OH/H-terminated Si(100)-(2×1) (one of each per dimer, all OH on the same side of the dimer row), reaction OH* + aniline → NHPh* + H2O, 1.18 nm² cell | rev-vdW-DF2//r2SCAN+rVV10 (remark: r2SCAN+rVV10 missed its lab check on barriers) | activation energy from the adsorbed state 1.48 eV | TS energy relative to separated reactants 0.72 eV
α-cristobalite SiO₂(101) with 4.9 single Si-OH groups per nm², reaction O-GaEt2* + H2O → O-GaEt(OH)* + C2H6 (co-reactant's ligand exchange; following O-H* + GaEt3 → O-GaEt2* + C2H6; the grafted Ga is bonded to one O and one OH of the surface), 1.63 nm² cell | RPBE//r2SCAN+rVV10 (remark: r2SCAN+rVV10 missed its lab check on barriers) | activation barrier relative to the adsorbed state 1.21 eV | transition state energy with respect to the isolated reactants 0.63 eV | backward barrier from the adsorbed products 1.46 eV
H/AlN(0001̄), reaction Mg(C5H5)2(g) + H* → MgC5H5* + C5H6(g) (exchange with a surface group; the molecule's C atom bonds to the surface group's H atom, and the rest of the molecule stays on the surface) at a surface N atom, H on three top atoms in four, 1.00 nm² cell | ωB97M-V//r2SCAN+rVV10 (remark: not checked against measurements; crowded by its periodic images) | forward barrier from an intermediate state 1.64 eV | transition state energy with respect to the isolated reactants 0.56 eV | reverse activation energy from an intermediate 0.59 eV
bare Cu(111) surface, reaction aniline → C6H6N* + H* (by C-H scission), 0.88 nm² cell | optB88-vdW//r2SCAN+rVV10 (remark: r2SCAN+rVV10 missed its lab check on barriers) | activation energy from the adsorbed state 1.61 eV | TS energy relative to separated reactants 0.65 eV
amorphous HfO₂ with 6.7 OH per 100 Å² of surface, reaction C6H15OSi* + H* → C6H16OSi at a full inhibitor layer of butyl(dimethylamino)dimethylsilane (bound by SiMe2(nBu)(NMe2) + H* → SiC6H15* + C2H7N; 2.5 per nm²), 1.19 nm² cell | r2SCAN+rVV10 (remark: this method missed its lab check on layers' densities and losses; crowded by its periodic images; one patch of a glass that a learned potential made) | activation energy 0.45 eV
β-Si₃N₄(0001) with mixed OH/NH termination (6.0 and 6.0 groups per nm², respectively), reaction N-H* + Hf(NMe2)4 → N-Hf(NMe2)3* + HNMe2 (Hf(NMe2)4 = tetrakis(dimethylamido)hafnium), 1.50 nm² cell | r2SCAN+rVV10 (remark: this method missed its lab check on barriers; from a constrained structure, not a true saddle; the slab has a lower form) | activation energy from the adsorbed state 0.69 eV | TS energy relative to separated reactants -0.35 eV
(110)-oriented rutile TiO₂ with a bare surface, etch step CH2F2(g) → CH2F (on 1 O and 1 Ti) + F (on 1 Ti) (CH2F2 breaking its C-F bond), 1.15 nm² cell | RPBE//r2SCAN+rVV10 (remark: not checked against measurements; sensitive to the slab's thickness) | activation barrier relative to the adsorbed state 1.50 eV | TS energy relative to separated reactants 1.64 eV | backward reaction barrier 2.51 eV | highest overall barrier between any state and a later state on the energy profile 1.64 eV
hydroxylated hexagonal La2O3(0001), with 10.0 OH per nm², reaction O-HfCl3* + H2O → O-HfCl2(OH)* + HCl (co-reactant's ligand exchange; following O-H* + HfCl4 → O-HfCl3* + HCl; the grafted Hf is bonded to one O and two OH of the surface), 1.20 nm² cell | rev-vdW-DF2//r2SCAN+rVV10 (remark: r2SCAN+rVV10 missed its lab check on barriers; a higher saddle may lie on the way; a lower path may exist; the barrier may be largely the molecule's release from another site) | activation barrier relative to the adsorbed state 1.54 eV | transition state energy with respect to the isolated reactants 0.67 eV | reverse activation energy from an intermediate 1.17 eV
otherwise bare Ge(001)-(2×1), reaction H* + H* → H2(g) (recombinative desorption) at neighbouring atoms of two dimers in one row (Ge-H and Ge-H), 2.56 nm² cell | HSE06-D3(BJ)//r2SCAN+rVV10 (remark: r2SCAN+rVV10 missed its lab check on barriers) | activation barrier 1.61 eV | backward barrier from the adsorbed products 0.75 eV
bare Co(0001) surface, reaction MoCl5 → MoCl4* + Cl* at a full inhibitor layer of acetic acid (bound by AcOH → C2H3O2* + ½ H2; 6.8 per nm²), 1.47 nm² cell | optB88-vdW//r2SCAN+rVV10 (remark: not checked against measurements; from a constrained structure, not a true saddle; the adsorbed precursor is ionized, so this holds only at about one per cell; the inhibitors move aside, over an unknown barrier) | activation energy from the adsorbed state 1.78 eV
Al₂O₃ (amorphous, bare surface), reaction SiMe3(NMe2) → SiMe3* + NMe2* (SiMe3(NMe2) = (dimethylamino)trimethylsilane), 1.11 nm² cell | ωB97M-V//r2SCAN+rVV10 (remark: r2SCAN+rVV10 missed its lab check on barriers; one patch of a glass that a learned potential made) | activation energy from the adsorbed state 0.44 eV | TS energy relative to separated reactants -1.55 eV
bare TiN(100), reaction CoCp(CO)2 → Co(CO)2* + C5H5* (CoCp(CO)2 = dicarbonyl(cyclopentadienyl)cobalt), 1.16 nm² cell | optB88-vdW//r2SCAN+rVV10 (remark: r2SCAN+rVV10 missed its lab check on barriers; a higher saddle may lie on the way; a lower path may exist; the adsorbed molecule has a nearly broken bond; the saddle may be that of another motion) | activation energy from the adsorbed state 1.10 eV